First-principles data

monoclinic HfO2, N interstitial defect next to a N interstitial defect, -1 charge state, S = 1/2, near-Ci symmetry by DD-PBE0 on HSE06 geometries -> total spin population on the Hf atoms 0.20 electrons, total spin population on the N atoms 0.71 electrons, total spin population on the O atoms 0.09 electrons